{"formula": "BiO4N", "sg": "Pcca", "xc": "r2SCAN+rVV10 with HSE06 band edges", "remark": "only lower bounds", "n-type pinning energy below the conduction band minimum [eV]": 1.76}
{"formula": "Ni4Co5(100) surface", "sg": "I4/mmm", "case": "top layer half a plane of CoNi2, then Co2Ni", "xc": "r2SCAN", "electron work function [eV]": 4.5}
{"formula": "Rh2HgSe4", "sg": "Fd-3m", "case": "Rh_Hg center, in the growth that favours it most", "xc": "r2SCAN with HSE06 band edges", "formation energy with the Fermi level at midgap [eV]": 0.96}
{"formula": "BaSbO2Cl", "sg": "Cmcm", "case": "K_Ba center", "xc": "r2SCAN with HSE06 band edges", "remark": "further charges may be stable", "number of unpaired electrons in the 0 charge state": 1, "number of unpaired electrons in the -1 charge state": 0.00}
{"formula": "CrB-type VB(010) surface", "case": "top layer V, then B", "xc": "r2SCAN", "electron work function [eV]": 3.8}
{"formula": "TmMn12", "sg": "I-4m2", "case": "(100) surface, ending in TmMn4 over Mn", "xc": "r2SCAN", "electron work function [eV]": 4.2}
{"formula": "SnLa3(110) surface", "sg": "Pm-3m", "case": "top layer half a plane of LaSn, then 2 La", "xc": "r2SCAN", "surface formation energy [J/m2]": 0.9}
{"formula": "InAlSb2", "sg": "I-42d", "case": "Mg on In's site", "xc": "DD-RSH-CAM", "charge-state transition level (-/0) referenced to the VBM [eV]": 0.03, "charge-state transition level (-/0) under the CBM [eV]": 1.39}